1. an O vacancy near the interface of monoclinic HfO2(001) on amorphous SiO2, 0.8 Å into the monoclinic HfO2 from interface 2: DFT-r2SCAN (remark: one site in one model; one charge is only metastable; a lower electronic state wasn't relaxed; the same calculation in HSE06 missed its lab check) transition level above valence band of monoclinic HfO2 (-1/-2) 5.06 eV